* MgSc5N6 [C2/m], (110) surface, ending in half a plane of Sc over N, Sc, N and Sc: DFT-r2SCAN γ_surf 1.94 J/m2
* GaAlTe3 [Cc, no. 9], V_Al: DFT-HSE06 charge-state transition level (2−/−) referenced to the VBM 1.20 eV, charge-state transition level (2−/−) under the CBM 0.20 eV, charge-state transition level (3−/2−) referenced to the VBM 1.29 eV, charge-state transition level (3−/2−) under the CBM 0.11 eV